We ran r²SCAN on Ca8Pt2Sn in C2/m and found that its calcium 3d density of states at the Fermi energy per eV per calcium atom is 0.37, its platinum 5d density of states at the Fermi energy per eV per platinum atom is 0.065, its tin 5s density of states at the Fermi energy per eV per tin atom is 0.018 and its tin 5p density of states at the Fermi energy per eV per tin atom is 0.35. We ran r²SCAN on CaZn in Cmcm and found that its calcium 3d density of states at the Fermi energy per eV per calcium atom is 0.74 and its zinc 3d density of states at the Fermi energy per eV per zinc atom is 0.005. We ran r²SCAN on MnRh3S4 in P-43m and found that its manganese 3d density of states at the Fermi energy per eV per manganese atom is 0.98, its rhodium 4d density of states at the Fermi energy per eV per rhodium atom is 0.87 and its sulfur 3p density of states at the Fermi energy per eV per sulfur atom is 0.48. We ran r²SCAN on La5Sn2Ge2 in Cmce and found that its lanthanum 5d density of states at the Fermi energy per eV per lanthanum atom is 0.45, its lanthanum 4f density of states at the Fermi energy per eV per lanthanum atom is 0.035, its tin 5s density of states at the Fermi energy per eV per tin atom is 0.006, its tin 5p density of states at the Fermi energy per eV per tin atom is 0.11, its germanium 4s density of states at the Fermi energy per eV per germanium atom is 0.012 and its germanium 4p density of states at the Fermi energy per eV per germanium atom is 0.11. When Ti6Co5Pd in Immm is calculated with r²SCAN, the titanium 3d density of states at the Fermi energy per eV per titanium atom is 1.09, the cobalt 3d density of states at the Fermi energy per eV per cobalt atom is 0.25 and the palladium 4d density of states at the Fermi energy per eV per palladium atom is 0.41. We ran r²SCAN on CaSnGe in Cmcm and found that its calcium 3d density of states at the Fermi energy per eV per calcium atom is 0.29, its tin 5s density of states at the Fermi energy per eV per tin atom is 0.066, its tin 5p density of states at the Fermi energy per eV per tin atom is 0.47, its germanium 4s density of states at the Fermi energy per eV per germanium atom is 0.057 and its germanium 4p density of states at the Fermi energy per eV per germanium atom is 0.28. When FeHf5Te3 in Pnma is calculated with r²SCAN, the iron 3d density of states at the Fermi energy per eV per iron atom is 0.52, the hafnium 5d density of states at the Fermi energy per eV per hafnium atom is 0.70, the tellurium 5s density of states at the Fermi energy per eV per tellurium atom is 0.007 and the tellurium 5p density of states at the Fermi energy per eV per tellurium atom is 0.098. When Hf2IrGa3 in Cm is calculated with r²SCAN, the hafnium 5d density of states at the Fermi energy per eV per hafnium atom is 0.73, the iridium 5d density of states at the Fermi energy per eV per iridium atom is 0.50, the gallium 4s density of states at the Fermi energy per eV per gallium atom is 0.027 and the gallium 4p density of states at the Fermi energy per eV per gallium atom is 0.17. When YbZn2As2 in P-3m1 is calculated with r²SCAN, the ytterbium 5d density of states at the Fermi energy per eV per ytterbium atom is 0.049, the ytterbium 4f density of states at the Fermi energy per eV per ytterbium atom is 0.52, the zinc 3d density of states at the Fermi energy per eV per zinc atom is 0.002, the arsenic 4s density of states at the Fermi energy per eV per arsenic atom is 0.002 and the arsenic 4p density of states at the Fermi energy per eV per arsenic atom is 0.034. We ran r²SCAN on LaPdSnGe in Cmcm and found that its germanium 4p density of states at the Fermi energy per eV per germanium atom is 0.30. We ran r²SCAN on CuAg8In2 in C2/m and found that its copper 3d density of states at the Fermi energy per eV per copper atom is 0.084, its silver 4d density of states at the Fermi energy per eV per silver atom is 0.044, its indium 5s density of states at the Fermi energy per eV per indium atom is 0.11 and its indium 5p density of states at the Fermi energy per eV per indium atom is 0.50. We ran r²SCAN on GaTi2V2S8 in Imm2 and found that its gallium 4s density of states at the Fermi energy per eV per gallium atom is 0.004, its gallium 4p density of states at the Fermi energy per eV per gallium atom is 0.003, its titanium 3d density of states at the Fermi energy per eV per titanium atom is 0.10, its vanadium 3d density of states at the Fermi energy per eV per vanadium atom is 0.17 and its sulfur 3p density of states at the Fermi energy per eV per sulfur atom is 0.015. We ran r²SCAN on BaIr2Zn in R-3m and found that its barium 5d density of states at the Fermi energy per eV per barium atom is 0.082, its iridium 5d density of states at the Fermi energy per eV per iridium atom is 1.16 and its zinc 3d density of states at the Fermi energy per eV per zinc atom is 0.032. When YFeIn4 in Cmcm is calculated with r²SCAN, the yttrium 4d density of states at the Fermi energy per eV per yttrium atom is 0.56, the iron 3d density of states at the Fermi energy per eV per iron atom is 1.04, the indium 5s density of states at the Fermi energy per eV per indium atom is 0.060 and the indium 5p density of states at the Fermi energy per eV per indium atom is 0.25. When Pt4Sb3As in P-6m2 is calculated with r²SCAN, the platinum 5d density of states at the Fermi energy per eV per platinum atom is 0.37, the antimony 5s density of states at the Fermi energy per eV per antimony atom is 0.081, the antimony 5p density of states at the Fermi energy per eV per antimony atom is 0.40, the arsenic 4s density of states at the Fermi energy per eV per arsenic atom is 0.090 and the arsenic 4p density of states at the Fermi energy per eV per arsenic atom is 0.48. When Ba4Ag3Zn in Pmm2 is calculated with r²SCAN, the barium 5d density of states at the Fermi energy per eV per barium atom is 1.04, the silver 4d density of states at the Fermi energy per eV per silver atom is 0.028 and the zinc 3d density of states at the Fermi energy per eV per zinc atom is 0.005. We ran r²SCAN+rVV10 on Ba4GaSb4 in P42/nmc and found that its barium 5d density of states at the Fermi energy per eV per barium atom is 0.20, its gallium 4s density of states at the Fermi energy per eV per gallium atom is 0.001, its gallium 4p density of states at the Fermi energy per eV per gallium atom is 0.011, its antimony 5s density of states at the Fermi energy per eV per antimony atom is 0.006 and its antimony 5p density of states at the Fermi energy per eV per antimony atom is 1.05. When Pt2B in P63/mmc is calculated with r²SCAN, the platinum 5d density of states at the Fermi energy per eV per platinum atom is 0.57 and the boron 2p density of states at the Fermi energy per eV per boron atom is 0.40. When La2CuRhO6 in P21/m is calculated with r²SCAN+U, the lanthanum 5d density of states at the Fermi energy per eV per lanthanum atom is 0.025, the lanthanum 4f density of states at the Fermi energy per eV per lanthanum atom is 0.011, the copper 3d density of states at the Fermi energy per eV per copper atom is 0.072, the rhodium 4d density of states at the Fermi energy per eV per rhodium atom is 0.89 and the oxygen 2p density of states at the Fermi energy per eV per oxygen atom is 0.14. When HfZrTiNiPd3As4 in Pm is calculated with r²SCAN, the hafnium 5d density of states at the Fermi energy per eV per hafnium atom is 0.14, the zirconium 4d density of states at the Fermi energy per eV per zirconium atom is 0.14, the titanium 3d density of states at the Fermi energy per eV per titanium atom is 0.25, the nickel 3d density of states at the Fermi energy per eV per nickel atom is 0.12, the palladium 4d density of states at the Fermi energy per eV per palladium atom is 0.062 and the arsenic 4s density of states at the Fermi energy per eV per arsenic atom is 0.003. When ordered BaIn0.5Ga0.5 in P4/mmm is calculated with r²SCAN, the barium 5d density of states at the Fermi energy per eV per barium atom is 0.054, the indium 5s density of states at the Fermi energy per eV per indium atom is 0.006, the indium 5p density of states at the Fermi energy per eV per indium atom is 0.052, the gallium 4s density of states at the Fermi energy per eV per gallium atom is 0.004 and the gallium 4p density of states at the Fermi energy per eV per gallium atom is 0.083. We ran r²SCAN+rVV10 on Tl3Ce2VSe6 in C2/m and found that its thallium 6s density of states at the Fermi energy per eV per thallium atom is 0.026, its thallium 6p density of states at the Fermi energy per eV per thallium atom is 0.021, its cerium 5d density of states at the Fermi energy per eV per cerium atom is 0.051, its cerium 4f density of states at the Fermi energy per eV per cerium atom is 4.88, its vanadium 3d density of states at the Fermi energy per eV per vanadium atom is 2.06 and its selenium 4p density of states at the Fermi energy per eV per selenium atom is 0.071. When BaNiGa in P213 is calculated with r²SCAN, the barium 5d density of states at the Fermi energy per eV per barium atom is 0.56, the nickel 3d density of states at the Fermi energy per eV per nickel atom is 0.55, the gallium 4s density of states at the Fermi energy per eV per gallium atom is 0.053 and the gallium 4p density of states at the Fermi energy per eV per gallium atom is 0.76. When Ba7Sb3O2 in I4/mmm is calculated with r²SCAN+rVV10, the barium 5d density of states at the Fermi energy per eV per barium atom is 0.61, the antimony 5s density of states at the Fermi energy per eV per antimony atom is 0.007, the antimony 5p density of states at the Fermi energy per eV per antimony atom is 0.076 and the oxygen 2p density of states at the Fermi energy per eV per oxygen atom is 0.008.